DFT-r2SCAN gives an O atom (bonded to 1 In, 1 Ga and 1 Zn; to 1 In, 1 Ga and 2 Zn without the defect; 2.79 Å from the defect) at an O vacancy holding one H (charge -1; as H on metal; the missing O was bonded to 2 In and 1 Ga; nearest metals In at 1.4 Å, In at 2.1 Å, Ga at 2.7 Å, Ga at 3.2 Å and Zn at 3.2 Å) in underdense amorphous InGaZnO₄ of density 5.53 g/cm³ (remark: such values missed their lab check; a learned potential made the glass; it may ionize in a larger cell; metals trap two of the electrons, and in HSE06 such forms are almost never as stable as charge +1) a ¹⁷O quadrupolar coupling constant C_Q of 5.11 MHz and a η_Q of 0.22.